Calculated properties

MgNb2O6 [P42/mnm] was studied in PBEsol, where its CBM effective mass equals 1.29 m_e.
CrNbN2 [R-3m] (at 15 GPa) was studied in PBE, where its calculated electronic band gap equals 0.0 eV.
Within PBEsol, CsCl-type FeCo is found to have a magnetic moment per atom of 2.2 Bohr magnetons per atom. As measured, it has a saturation moment per atom of 2.35 μB (CsCl type (B2), atomically ordered).
GaAl2As3 [P3m1] was studied in PET-OMAD-S (machine-learned potential), where its cell volume per atom equals 23 Å³/atom.
Within PBE, Ge5Si9 [C2] (+1.6% biaxial strain in the (001) plane, other dimensions held) is found to have a mean nearest-neighbour distance of 2.419 Å, a shortest Si nearest-neighbour distance of 2.393 Å and a longest Si bond length in the first coordination shell of 2.466 Å.
PtAgCuAl [Pmmm] (-1% uniaxial strain along [010]) was studied in EAM (force field) (remark: doubtful: it relaxed to a cell whose proportions differ from the given one's by over 8%), where its cell volume per atom equals 15 Å³/atom.
ZrO2 [P42/nmc] (at 2 GPa) was studied in PBE, where its (V − V_0)/V_0 equals -1.216 %.
Within PBEsol, AsTe [Fm-3m] (+0.5% biaxial strain in the (111) plane) is found to have a lattice parameter a of 5.841 Å, a ρ of 6.753 g/cc, a mean nearest-neighbour distance of 2.920 Å, a shortest As nearest-neighbour distance of 2.920 Å, a longest As bond length in the first coordination shell of 2.920 Å and a strain perpendicular to the (111) plane of -0.790 %.